Computed values

- interstitial hydrogen in amorphous indium gallium zinc oxide (In:Ga:Zn = 1:3:2), q = -1, H–In = 1.80 Å, H–Zn = 2.19 Å, nearest O at 2.56 Å from H: r2SCAN meta-GGA (remark: a learned potential made the glass; this method's wavenumbers just missed their lab check) maximum harmonic vibrational wavenumber of H 1408 cm⁻¹, Bader charge of H -0.39 e
- the reaction CH3CHCHC(CH3)O* → CH3CCHC(CH3)O* + H* on Al-terminated θ-CuAl2(001): optB88-vdW//rev-vdW-DF2 (remark: the same calculation in rev-vdW-DF2 missed its lab check) activation barrier relative to the adsorbed reactant 1.07 eV, saddle-point energy with respect to the gaseous reactant -1.39 eV
- a free-standing (111) film of 5 cation layers cut from monoclinic (P21/c) Hf0.5Zr0.5O2, Hf and Zr in alternate planes, with 4 × (O replaced by NH) on each face per 49 Å² cell: r²SCAN+rVV10 (remark: not checked against measurements; sensitive to the arrangement of H) cation layer 1–2 spacing change vs. bulk (layer 1 on the higher-E_vac side) -1.3 %, cation layer 2–3 spacing change vs. bulk (layer 1 on the higher-E_vac side) 0.0 %, cation layer 3–4 spacing change vs. bulk (layer 1 on the higher-E_vac side) 0.0 %, cation layer 4–5 spacing change vs. bulk (layer 1 on the higher-E_vac side) -1.3 %
- gaseous Nb(NEt2)3, name: tris(diethylamido)niobium: ωB97X-D3(BJ) Hirshfeld charge on Nb 0.54 e, least positive Hirshfeld charge on one diethylamido ligand -0.20 e, most positive Hirshfeld charge on one diethylamido ligand -0.14 e, Hirshfeld atomic spin population of niobium 1.71, lowest Hirshfeld spin population on one diethylamido ligand 0.06, highest Hirshfeld spin population on one diethylamido ligand 0.16
- SiO2 on the polar faces of 4H-SiC (model 2), C atom (bonded to 1 C at 1.69 Å and 4 Si at 1.78 to 1.88 Å; 1.7 Å from the defect's centre; 1.7 Å into the 4H-SiC from the interface at the Si face (0001) of 4H-SiC) at a C dangling bond (backed by three Si, a C adatom over a second-layer C) (charge +1; at the interface at the Si face (0001) of 4H-SiC) in a stack: r²SCAN ΔSCF on HSE06 geometries (remark: atoms' shifts narrowly missed their lab check; one small model of the interface) C 1s XPS chemical shift from the mean binding energy in the defect-free 4H-SiC interior 0.90 eV
- pair of neutral Zr and Pt atoms in vacuum, zero of energy at infinitely separated atoms, lowest electronic state obtained: scalar-relativistic CCSD(T) (remark: not checked against measurements) interaction potential at an internuclear distance of 0.35 Å 10503.0 eV, interaction potential at an internuclear distance of 0.8 Å 662.1 eV, interaction potential at an internuclear distance of 0.9 Å 395.6 eV, interaction potential at an internuclear distance of 1 Å 238.8 eV
- atomic N adlayer on Cu(111), periodic surface cell of 0.9 square nanometres: rev-vdW-DF2 (remark: the surface itself rearranges; at best metastable in rev-vdW-DF2; may be far too high, as forms that rebuild the surface were set aside) adsorbate formation energy averaged over the layer, 8.9 nm⁻², with the chemical potential set by N2(g) 1.19 eV, adsorbate formation energy averaged over the layer, 11.1 nm⁻², with the chemical potential set by N2(g) 1.47 eV
- cyclo[CH2CH2CH2CH2CH2] adsorbed on Al/Rh-terminated RhAl(110): r²SCAN+rVV10//rev-vdW-DF2 (remark: the same calculation in rev-vdW-DF2 missed its lab check on binding energies) Gibbs free energy change on adsorption (harmonic) at 200 °C and 10 Pa 0.47 eV, Gibbs free energy change on adsorption (harmonic) at 300 °C and 10 Pa 0.71 eV, Gibbs free energy change on adsorption (harmonic) at 400 °C and 10 Pa 0.96 eV
- the gas-phase reaction SiH3OCH(CH3)2 → CH3CHCH2 + SiH3OH: r²SCAN+rVV10//PBE0-D3(BJ) (remark: the same calculation in ωB97M-V missed its lab check on main-group barriers) ΔH‡(298 K), single step 226.4 kJ mol⁻¹
- amorphous InGaZnO4, O atom (bonded to 2 In, 1 Ga and 1 Zn at 2.02 to 2.16 Å), defect-free, quenched sample 6: r²SCAN with semicore states (remark: such values missed their lab check; a learned potential made the glass) C_Q(¹⁷O) -3.03 MHz
- pair of neutral He and Ti atoms in vacuum, CM-frame energies, classical scattering off the repulsive wall of the lowest electronic state found: scalar-relativistic ωB97M-V (remark: not checked against measurements) diffusion cross section at 100 eV 1.24 Å², diffusion cross section at 300 eV 0.575 Å², diffusion cross section at 1000 eV 0.215 Å², diffusion cross section at 3000 eV 0.0674 Å²
- near-interface V_O at the 4H-SiC(0001)/Al2O3 interface, amorphous Al2O3 on 4H-SiC(000-1) (C face), interface no. 2, 2.2 Å from the interface into the Al2O3, site with 3 Al nearest neighbours: HSE06 hybrid DFT (remark: one site in one model; this method missed its lab check) isotropic part of the 27Al hyperfine tensor at the atom with the largest spin, charge state +1 563.7 MHz
- the aqueous cleavage of the Si-O bond of Si(NHSiH3)2(OH)-OSiH3 (a cluster model of silicon oxynitride) by OH⁻, 3 further explicit waters, etchant at 1 mol/L, associative path: ωB97M-V/SMD//B3LYP-D4 (remark: this method missed its lab check) gas-phase electronic term ΔE‡_gas of the Gibbs energy of activation at 25 °C 20.6 kJ mol⁻¹, solvation part of ΔG_act (continuum model, T = 25 °C) 26.5 kJ mol⁻¹, ΔZPE‡ at 25 °C -8.1 kJ mol⁻¹, thermal enthalpy term ΔH‡_therm of the Gibbs energy of activation at 25 °C -0.6 kJ mol⁻¹, entropic component of the activation free energy (−TΔS, 25 °C) 0.5 kJ mol⁻¹
- monoclinic hafnia (P2_1/c), Hf self-interstitial, charge +1, spin 1/2, about C1 symmetry, nucleus: O with 4 Hf at 2.11 to 2.25 Å, 2.24 Å from the atom with the most spin: r²SCAN on HSE06 geometries (remark: in a test radical the isotropic part was over 25% off the all-electron value) a_iso(¹⁷O) -6.80 MHz, ¹⁷O axial hyperfine parameter b with A∥ = a + 2b -2.32 MHz
- gas-phase reaction CH3NCHC(CH2)OH → CH2C(OH)CHN + CH3: a collision-limit estimate on ωB97M-V//PBE0-D3(BJ) with Lindemann falloff (remark: not checked against measurements) log10 of an upper bound on the rate constant in s⁻¹ at 300 °C, in 100 Pa of N2 -11.5
- clean (110) facet of W, TaCl5 adsorbed on a full inhibitor layer of aniline (bound by aniline → C6H6N* + ½ H2; 2.0 per nm²), less one molecule per cell,, 1.48 nm² periodic slab model: transition-state theory on r²SCAN+rVV10 (remark: not checked against measurements; with estimated vibrations) Arrhenius activation energy of molecular desorption at 400 °C 4.77 eV, log10 of the prefactor of molecular desorption in s⁻¹ at 400 °C 17.8, decadic logarithm of the molecular desorption rate constant in s⁻¹ at 250 °C -28.2, decadic logarithm of the molecular desorption rate constant in s⁻¹ at 400 °C -17.9, decadic logarithm of the molecular desorption rate constant in s⁻¹ at 550 °C -11.4
- Si (silicon), interstitial B, charge 0, spin 1/2, about Cs symmetry, nucleus: Si with 4 Si at 2.32 to 2.38 Å, 4.58 Å from the atom with the most spin: r²SCAN on HSE06 geometries (remark: this charge is never the stable one) atomic spin population (Voronoi partitioning) 0.031 electrons
- a-GaZnO (Ga:Zn = 1:5), 12 O atoms (those within 4 Å of the defect) at an O vacancy holding one H (charge +1; as H on metal; the missing O was bonded to 1 Ga and 2 Zn; nearest metals Ga at 1.9 Å, Zn at 2.0 Å, Zn at 2.6 Å, Zn at 2.8 Å and Zn at 2.9 Å): r2SCAN meta-GGA (remark: not checked against measurements; a learned potential made the glass; includes a lasting rearrangement of the glass; without the cell's charged background, about 0.2 eV higher per unit of positive charge) initial-state contribution to the mean oxygen 1s binding-energy shift from the same atoms in the absence of the defect 0.22 eV
- AlN (aluminum nitride) (P6_3mc), V_N at the c-screw threading dislocation along [0001], b = [0001], line direction [0001], lowest-energy core found, one defect every 10.0 Å along the line: r2SCAN meta-GGA (remark: not checked against measurements) (-1/-2) transition level above the bulk valence band maximum for the defect in bulk material 4.64 eV
- Al0.67Sc0.33N (wurtzite), B content 12.5% of cation sites, σ = 0, Al26Sc16B6N48 SQS (one configuration), homogeneous P reversal, wurtzite → h-BN-like → inverted wurtzite: DFT (PBEsol) c-axis spontaneous polarization, half the polarization change on switching 99.7 μC/cm²
- Ruddlesden–Popper (RP) compound Sr2TiO4, I4/mmm phase under +2% (001) epitaxial strain, Ruddlesden-Popper aristotype axes chosen so that a ≤ b: PBEsol on r²SCAN+rVV10 geometries (remark: not checked against measurements) site-averaged aa component of the O Born effective charge tensor -2.88 e, ⟨Z*_bb⟩ of O -2.88 e, mean oxygen Born dynamical charge along c -2.70 e
- an extra Al atom in amorphous TiSi2O6, charge +3, Fermi level at mid-gap, mean over cells' lowest sites: PBEsol on r²SCAN geometries (remark: not checked against measurements; a learned potential made the glass) E_sol vs. bulk Al -2.60 eV, solution energy relative to an isolated Al atom -6.41 eV
- dissociation of adsorbed Al(CH3)3Cl into adsorbed Al(CH3)3 and Cl on Ru(0001): r²SCAN+rVV10//rev-vdW-DF2 (remark: this method puts whole depositions too far uphill; a bond is so stretched that an adsorbate may be little more than its pieces) reaction energy with each species adsorbed separately 0.19 eV
- a-Ga-Zn-O (Ga:Zn = 1:1) containing an H_i defect, 162-atom supercell, sample 8, E_F at the CBM, referenced to ½H2: HSE06 hybrid DFT (remark: a learned potential made the glass; the activation energy is too high, to judge by measurements) E_f + E_m (lowest formation energy, long-range migration barrier), q = +1 0.70 eV
- 2H-molybdenum disulphide, defect pair of a Nb atom occupying a Mo lattice site and interstitial H, 2H polytype, at the measured lattice, charge 0, Cs symmetry, local vibrational mode: the 2nd highest of 3, a bend or wag of H across its bond to S: RPBE (remark: the structure may be metastable in r2SCAN) harmonic vibrational frequency 532 cm⁻¹
- polar orthorhombic (Pca21) HfO2 with Al on 6.25% of the cation sites and compensating vacancies on 1.56% of the O sites, (001) film at 0% biaxial strain, one quasi-random Hf30Al2O63 cell, uniform polarization reversal with the polar and spacer layers swapping roles: r²SCAN+rVV10 cell volume per cation at the saddle point 32.91 Å3, calculated electronic band gap (at the transition state) 4.37 eV
- 4H-silicon carbide, Ti atom occupying a Si lattice site, 4H polytype, charge -1, spin 1/2, on the quasi-cubic site of Si, about C1 symmetry, nucleus: C with 3 Si at 1.84 to 1.85 Å and 1 Ti at 2.12 Å, 2.12 Å from the atom with the most spin: r²SCAN on HSE06 geometries (remark: not fully relaxed; sensitive to the k-mesh) atomic spin population (Voronoi partitioning) 0.019 electrons
- Mo6NaSe8 (R-3), geometry optimized at the r²SCAN level: r²SCAN + SOC + Boltzmann transport with a constant mean free path (remark: the same calculation in r2SCAN missed its lab check) apparent carrier concentration from the magnitude of the mean Hall coefficient at 295 K 0.492 ×10²² cm⁻³, Hall mobility per nanometre of carrier mean free path (T = 295 K) 2.59 cm²/Vs
- selenium substituting for tin in a free-standing black-phosphorus-like puckered SnSe monolayer: HSE06 hybrid DFT (remark: the same atoms are lower as another defect; an unsure charge correction; such values missed their lab check) ε(0/2-) − E_v 0.59 eV, E_c − ε(0/2-) 1.01 eV, Fermi-level position of the 0/-2 charge-state transition, with the vacuum level as zero -4.18 eV
- low quartz (silica), defect pair of a C atom occupying a Si lattice site and a Ga atom occupying a Si lattice site, charge 0, spin 1/2, about C1 symmetry, nucleus: Si with 4 O at 1.61 to 1.62 Å, 3.52 Å from the atom with the most spin: PBEsol on HSE06 geometries (remark: the isotropic part lacks core polarization) A_iso(²⁹Si) 2.81 MHz, ²⁹Si anisotropic HFCC A_aniso (A∥ = A_iso + 2A_aniso) -0.53 MHz
- gas-phase dissociation TeMe(CF3)⁺ → Te(CF3) + CH3⁺: ωB97M-V//ωB97X-D3(BJ) (remark: not checked against measurements) fragmentation energy at 0 K 3.44 eV
- cleavage of SiF2N(CH3)2* into N(CH3)2* and SiF2* on δ-Ni2Si(100) terminated by Ni (axis convention b < a < c): harmonic transition-state theory on r²SCAN+rVV10//rev-vdW-DF2 (remark: the same calculation in rev-vdW-DF2 missed its lab check on barriers; a lower minimum than the products' lies just after the saddle) log10(k_rev/s⁻¹) at 300 °C, per site at unit coverages 7.2